First-principles data

We ran r2SCAN with HSE06 band edges on a PdGe/GaAs(100) Schottky contact (remark: this method failed a lab check: a barrier's change between two contacts on one III–V crystal; this method failed a lab check: a barrier's change between two nitrides or other such compounds on Si or Ge) and found that its electron barrier height is 0.67 eV and its hole barrier height is 0.55 eV.

When R-3m Bi(0001) on F-43m BeTe(110) is calculated with r2SCAN+rVV10 with HSE06 band edges (remark: this method failed a lab check: a barrier's change between two metals on one substrate), the electron barrier height is 1.26 eV and the hole barrier height is 1.12 eV.

When a NbPtSi/4H-SiC(0001) Schottky contact is calculated with r2SCAN with HSE06 band edges (remark: this method failed its lab check), the electron barrier height is 1.55 eV and the hole barrier height is 1.58 eV.

We ran r2SCAN with HSE06 band edges on a Pd₃Sn/3C-SiC(100) Schottky contact (remark: this method failed its lab check) and found that its electron barrier height is 0.82 eV and its hole barrier height is 1.40 eV.

When a HfSi/Si(111) Schottky contact, with interfacial Er is calculated with r2SCAN with HSE06 band edges (remark: this method failed its lab check; 4f levels left out), the electron barrier height is 0.32 eV and the hole barrier height is 0.80 eV.

When a Zr₃Ir/ZnO(0001̄) Schottky contact is calculated with r2SCAN with HSE06 band edges (remark: this method failed its lab check), the electron barrier height is -0.24 eV and the hole barrier height is 2.73 eV.

When a film of ScS(100) on BaHfN₂(001) is calculated with r2SCAN+rVV10 with HSE06 band edges (remark: this method failed a lab check: a barrier's change between two metals on one substrate), the electron barrier height is 0.57 eV and the hole barrier height is 1.57 eV.

When a film of Zr₃Si(100) on tetragonal BaTiO₃(100) is calculated with r2SCAN+rVV10 with HSE06 band edges (remark: this method failed a lab check: a barrier's change between two metals on one substrate), the electron barrier height is 0.05 eV and the hole barrier height is 3.24 eV.

We ran r2SCAN with HSE06 band edges on a Ru₂B₃/GaN(101̄0) Schottky contact (remark: this method failed its lab check) and found that its electron barrier height is 0.99 eV and its hole barrier height is 2.16 eV.

We ran r2SCAN+rVV10 with HSE06 band edges on a film of Pd₃Sn(100) on monoclinic Al₂O₃(100) (remark: this method failed a lab check: a barrier's change between two metals on one substrate) and found that its electron barrier height is 2.56 eV and its hole barrier height is 4.08 eV.

We ran r2SCAN with HSE06 band edges on a WP₂/GaN(0001) Schottky contact (remark: this method failed its lab check) and found that its electron barrier height is 0.87 eV and its hole barrier height is 2.29 eV.

We ran r2SCAN with hybrid band edges on the amorphous Si₀.₆Al₀.₄O₁.₈/Si insulator-semiconductor interface (remark: a learned potential made the glass; this method failed its lab check) and found that its conduction-band edge of the insulator above that of the semiconductor is 2.548 eV and its valence-band edge of the semiconductor above that of the insulator is 5.043 eV.

When an Al/N-terminated diamond(100) Schottky contact is calculated with r2SCAN with HSE06 band edges (remark: this method failed its lab check), the electron barrier height is 3.30 eV and the hole barrier height is 2.00 eV.

We ran r2SCAN with HSE06 band edges on a Cu/BP(001) Schottky contact (remark: this method failed a lab check: a barrier's change between two contacts on one III–V crystal; this method failed a lab check: a barrier's change between two nitrides or other such compounds on Si or Ge) and found that its electron barrier height is 1.17 eV and its hole barrier height is 0.78 eV.

When chlorine at an interfacial interstitial position in the Sc₃Si₅(112̄0)/Si(001) contact (1.12 x 10^14 cm^-2) is calculated with HSE06 hybrid DFT (remark: another sort of site lies lower; a lone dopant may differ; an idealized interface; the same calculation in r2SCAN failed its lab check), the electron barrier height is 0.22 eV and the hole Schottky barrier height is 0.93 eV.

We ran r2SCAN+rVV10 with HSE06 band edges on Pm-3m ScAl3(110) on P-4m2 Ga2AsP(100) [zincblende (110)] (remark: this method failed a lab check: a barrier's change between two metals on one substrate) and found that its electron barrier height is 1.26 eV and its hole barrier height is 0.50 eV.